DFT-PBEsol gives TiNbN2 (11-20) (P-6m2) (d_slab = 8.8 Å) an electronic density of states near the Fermi level (within about 0.2 eV) of 0.585 states/eV per atom, a spin polarization around the Fermi energy of 16.48 % and a largest atomic spin magnetic moment of 0.439 Bohr magnetons.